Simulation summary

DFT-r2SCAN predicts that the (112̄0) face of ilmenite CdSnO₃ (space group R3̄, no. 148) (film thickness 11.0 Å) has a conduction band minimum below the vacuum level of 5.4 eV.
DFT-PBE predicts that the (010) face of ordered Sr₀.₆Ca₀.₄O (space group C2/m, no. 12) (film thickness 5.2 Å) (remark: doubtful: it includes the strain energy of another functional's geometry) has an E_surf of 1.6 J m-2.